compound	space group	case	method	remark	result
Ti	Fddd	-	rev-vdW-DF2	-	density of states within about 0.2 eV of the Fermi energy 2.106 states/eV per atom; Fermi-surface average of v_F 2.321 10⁵ m/s
ZnFe6Ge	#123	-	PBEsol+SOC	-	density of states within about 0.2 eV of the Fermi energy 0.528 states/eV per atom; largest single-site spin moment (m_max) 2.444 μB; maximum magnitude of the site-projected orbital moment 0.061 μB
VCsOBrCl3	#1	+2% equibiaxial strain in (100), other strain components zero	DFT (LDA)	-	strain energy per atom 2.468 meV/atom; average in-plane stress (tensile positive) 0.733 GPa
Sn2TeS6	#162	-	PBEsol+D3(BJ)	doubtful: the gap is so narrow that the bands may be inverted	electron band mass 0.40 m0